TlCuF2 (space group P21/m); r2SCAN+rVV10; hole mass 6° off the ab-plane normal 3.4 m_e; effective mass of holes in the b direction 3.5 m_e; hole band mass in a direction inclined at 6° to [100] 41 m_e
Pd12BaB6 (space group R-3m); DFT (r2SCAN); reflectance at 450 nm 48 %; reflectance at 550 nm 53 %; reflectance at 633 nm 53 %; reflectance at 650 nm 52 %
PbFr2Br2Cl2 (space group I4/mmm); r2SCAN+rVV10; valence-band separation Ev1 − Ev2 1.21 eV
FeLaRaO4 (space group I4mm); r2SCAN+U; average volume per atom 15.5 Å³/atom
YLaB12 (space group P4/mmm); DFT (r2SCAN); hyperbolic bandwidth 0.00 eV; average imaginary part of the interband relative permittivity (800–2500 nm) 1.0
K3ScMo3O12 (space group Pca21); r2SCAN shifted to the HSE06 gap; optical absorption edge at 1 μm⁻¹ (direct transitions only) 5.59 eV; calculated offset of the absorption onset above the band gap 0.03 eV; optical absorption edge at 10 μm⁻¹ (direct transitions only) 5.74 eV; absorption coefficient at 589 nm from direct transitions 0.00 per μm; ideal PCE at 0.5 μm absorber thickness (direct transitions only) 0.0 %
NpPbTlCl6 (space group P-31c); r2SCAN+rVV10; local magnetic moment on Np 3.69 μB
C21H14F2OS (space group P21); DFT (r2SCAN); r2SCAN-calculated gap in the absence of spin-orbit effects 2.71 eV
Zn5CuRh4 (space group P4/mmm); DFT (r2SCAN); mean Bader basin volume V_Bader of Rh 16.2 Å³; mean Bader basin volume V_Bader of Cu 12.6 Å³; mean Bader basin volume V_Bader of Zn 10.8 Å³
BiZn2Zr5 (space group I4/mcm); DFT (r2SCAN); zinc electric field gradient (Vzz) 2.25 ×10²¹ V/m²; EFG asymmetry parameter η at the Zn site 0.74; absolute value of the nuclear quadrupole coupling constant of zinc 6.63 MHz; highest zero-field quadrupole resonance frequency of the Zn nuclei 1.83 MHz; bismuth electric field gradient (Vzz) 11.9 ×10²¹ V/m²; EFG asymmetry parameter η at the Bi site 0.00
SnCoCaO4 (space group Imma); r2SCAN+U; calculated smallest direct band-gap energy Eg,dir 2.29 eV; calculated fundamental gap including spin–orbit effects 2.28 eV
Ir3CrY2 (space group R-3m); DFT (r2SCAN); ρλ product along the least favorable axis 24.4 ×10⁻¹⁶ Ω m²
CoFe2(AsO4)2(OH)2·4H2O (space group P21/c); r2SCAN+U; net spin moment 0.10 μB per atom
GdTlSe2 (space group R-3m); r2SCAN+rVV10; selenium electric field gradient (Vzz) 2.63 ×10²¹ V/m²; EFG asymmetry parameter η at the Se site 0.01
NaSbTeSe (space group R3m); r2SCAN+rVV10; calculated Eg 1.08 eV
BaTiTeO6 (space group P-31c); r2SCAN shifted to the HSE06 gap; n⊥c (λ = 589 nm) 1.97; refractive index at 589 nm for light polarized along c 1.88